DFT results

Q: What does r²SCAN give for YRhH6 (R-3m)?
A: The computed Eg (direct) is 2.403 eV.